DFT results

rev-vdW-DF2 gives Y adatom on a free-standing 1H-NbS₂ monolayer with a V_S2 column vacancy (top and bottom S of the same column missing) (transition-state structure for through-plane migration across the sheet) a distance from the sheet's mid-plane of 1.76 Å, a Bader charge of Y of 1.72 e, a m_Hirshfeld(Y) of 0.00 Bohr magnetons, a total spin moment of the cell of 0 Bohr magnetons, a shortest Y–S interatomic distance of 2.67 Å and a shortest Y–Nb interatomic distance of 3.14 Å.